Simulation summary

* YCr6Sn2Ge4 in P6/mmm, No. 191: DFT (PBEsol) calculated band gap 0.00 eV